Calculated properties

Q: What does vdW-DF2 give for S substituting for O (next to 3 Hf and 3 Zr) in Hf3Zr9O4 (R32) (1 in 8)?
A: The density of states within about 0.4 eV of the Fermi energy is 0.636 states/eV per atom.

Q: What does r²SCAN give for a neutral Ga-on-Y antisite (6-fold site) in Y4GaN3 (P63/mmc) (48-atom cell)?
A: The density of states within about 0.4 eV of the Fermi energy is 0.246 states/eV per atom.

Q: What does r²SCAN give for a substitutional Ba impurity at the Sr site (BaSr) (site 2 of 2) in Sr3BiO6 (R-3) (16.7% Ba doping)?
A: The density of states within about 0.4 eV of the Fermi energy is 1.059 states/eV per atom.

Task: estimate the vdW-DF2 result for Ti4N3 (Cmmm).
Answer: density of states within about 0.4 eV of the Fermi energy 0.516 states/eV per atom

Task: estimate the r²SCAN result for B substituting for Al in NiAs-type AlAs (P63/mmc) (1 in 18).
Answer: density of states within about 0.4 eV of the Fermi energy 0.197 states/eV per atom

Q: What does vdW-DF-C09 give for Pd3AgSe6 (R3) (remark: doubtful)?
A: The density of states within about 0.4 eV of the Fermi energy is 0.474 states/eV per atom.

Q: What does LDA give for a substitutional Ge impurity at the C site (GeC) (site 3 of 5) in Nb2Si3C5 (P3m1) (substitution level 1/20)?
A: The density of states within about 0.4 eV of the Fermi energy is 0.342 states/eV per atom.

Q: What does HSE give for Sn substituting for Al (site 1 of 3) in Co4CuAl5 (P4/mmm) (20% Sn)?
A: The density of states within about 0.4 eV of the Fermi energy is 0.237 states/eV per atom.

Q: What does r2SCAN+SOC give for Ca2Y3S6 (C2/m) (remark: doubtful)?
A: The density of states within about 0.4 eV of the Fermi energy is 0.240 states/eV per atom.

Task: estimate the rSCAN result for a substitutional In impurity at the Zn site (InZn) in SrPtZn (P63/mmc) (substitution level 1/8) (remark: doubtful).
Answer: density of states within about 0.4 eV of the Fermi energy 0.356 states/eV per atom

Q: What does GAM give for Ti4Ir3 (R-3)?
A: The density of states within about 0.4 eV of the Fermi energy is 1.039 states/eV per atom.

Q: What does AM05 give for a neutral Zr vacancy defect (VZr) in ordered Zr0.5Ti1.5CS (P3m1) (32-atom supercell)?
A: The density of states within about 0.4 eV of the Fermi energy is 0.330 states/eV per atom.

Task: estimate the GGA-PBEsol result for neutral interstitial C (C_i) in hexagonal VB2 (24-atom supercell).
Answer: density of states within about 0.4 eV of the Fermi energy 0.360 states/eV per atom

Task: estimate the GGA-PBEsol result for a neutral N vacancy defect (VN) (site 3 of 4) in Zr7TaC4N4 (Pm) (32-atom supercell).
Answer: density of states within about 0.4 eV of the Fermi energy 0.322 states/eV per atom

Task: estimate the GGA-PBEsol result for a neutral N vacancy defect (VN) (site 4 of 4) in Hf2Zr5C3N4 (Cm) (42-atom supercell).
Answer: density of states within about 0.4 eV of the Fermi energy 0.227 states/eV per atom

Task: estimate the OFR2 result for a substitutional Co impurity at the Si site (CoSi) in Mn5Si3-type Y5Si3 (substitution level 1/12).
Answer: density of states within about 0.4 eV of the Fermi energy 0.689 states/eV per atom

Q: What does r²SCAN give for a substitutional Sn impurity at the In site (SnIn) (site 6 of 6) in IrIn6Se2S (P1) (3.33% Sn doping) (remark: doubtful: the cells may differ in a second way, such as a distortion that only some of them made, so their differences needn't come from the stated change)?
A: The density of states within about 0.4 eV of the Fermi energy is 0.182 states/eV per atom.

Task: estimate the r2SCAN+rVV10 result for FeMnCo2Ni8 (P-31m).
Answer: density of states within about 0.4 eV of the Fermi energy 0.888 states/eV per atom, spin polarization ratio near the Fermi energy -66.22 % and max. atomic spin moment ms 3.420 μB

Q: What does r²SCAN give for Pb substituting for Fe (next to 4 Fe and 4 Si) in Fe3Si (Fm-3m) (1 in 24)?
A: The density of states within about 0.4 eV of the Fermi energy is 0.588 states/eV per atom, the spin polarization ratio near the Fermi energy is -36.89 %, the net spin magnetisation per cell is 52.91 μB and the max. atomic spin moment ms is 2.769 μB.

Task: estimate the r²SCAN result for Mo2W2Cr9 (R3m).
Answer: density of states within about 0.4 eV of the Fermi energy 1.063 states/eV per atom and mixing energy relative to W4Cr9 and Mo4Cr9 in the R-3m structure 0.145 meV atom⁻¹

Q: What does HISS give for a substitutional In impurity at the Zn site (InZn) (site 3 of 3) in Zn7Al (P-6m2) (substitution level 1/21)?
A: The density of states within about 0.4 eV of the Fermi energy is 0.201 states/eV per atom.

Task: estimate the revTPSS result for beta-NiMn.
Answer: density of states within about 0.4 eV of the Fermi energy 0.646 states/eV per atom, spin polarization ratio near the Fermi energy -47.93 % and max. atomic spin moment ms 3.645 μB

Q: What does HSE give for a substitutional Bi impurity at the Cu site (BiCu) in infinite-layer SrCuO2 (substitution level 1/8) (remark: doubtful: the cell isn't fully relaxed)?
A: The density of states within about 0.4 eV of the Fermi energy is 0.137 states/eV per atom.

Task: estimate the GGA-PBEsol result for AlB2-type YB2 (P6/mmm).
Answer: density of states within about 0.4 eV of the Fermi energy 0.344 states/eV per atom